Simulation summary

RPBE//r2SCAN+rVV10 run on otherwise clean GaAs(110) surface, reaction C(CH3)3* → H* + CH2C(CH3)2(g) (β-hydride elimination; the group's β H atom goes to the Ga atom that bore the alkyl) at two bonded surface atoms (Ga-C(CH3)3 and bare As), surface cell area 1.35 nm² (remark: not checked against measurements; a higher saddle may lie on the way; a lower path may exist; the saddle covers only a later part of the step; the surface rearranged as it relaxed) finished: energy barrier = 0.71 eV
r²SCAN run on K on W's site in amorphous W36Si14N50, mean over sites (remark: a learned potential made the glass) finished: Q_B(K) = 0.69 e, Bader volume of K = 13.8 Å3, K magnetic moment = 0 μ_B, shortest interatomic distance from K = 2.41 Å
RPBE run on Sc at the coincidence boundary between Mo (001) and TiN (001), solute coverage 1 atom per 0.79 nm², 8:9 coincidence cell, 45° rotation, TiN strained -0.7% and -0.7% (remark: not checked against measurements; an idealized interface, with no sites tried inside the TiN) finished: ΔE_seg for the most stable segregation site, bulk Mo substitutional reference (negative = attractive) = -1.28 eV
r²SCAN run on alpha-Ge, P–P defect pair (P_Ge–P_Ge), total magnetic moment 0 μB for q = +2 and 1 μB for q = +1 (remark: the pair isn't bound at some charges; one charge would lose its carrier to a band; from an extrapolated curve; such values missed their lab check) finished: relaxation energy in charge state +1, from the equilibrium geometry of charge state +2 = 0.29 eV, mean number of phonons emitted (Huang–Rhys factor) on relaxing in charge state +1 from the charge +2 geometry = 20